DFT results

According to DD-PBE0 on HSE06 geometries, the Ba_Hf-Cu_i associate in monoclinic HfO2 (charge 0, spin 1/2, about C1 symmetry, nucleus: Ba with 7 O at 2.35 to 2.62 Å, part of the defect, 3.13 Å from the atom with the most spin) (remark: the isotropic part lacks core polarization) has an isotropic ¹³⁷Ba hyperfine coupling a of -3.47 MHz and an anisotropic ¹³⁷Ba hyperfine parameter b (A∥ = a + 2b) of 0.29 MHz.
According to RPBE on rescaled r2SCAN geometries, an extra Ar atom in amorphous Ti35Si22N43 (in one cell, at the most stable site, with nearby atoms Ti 2.83, N 2.90, N 2.91, N 3.03, Ti 3.15, N 3.21, Si 3.25, Ti 3.46 Å away, without zero-point energy) (remark: not checked against measurements; a learned potential made the glass) has a solution energy at the most stable site per atom, from Ar gas of 1.34 eV.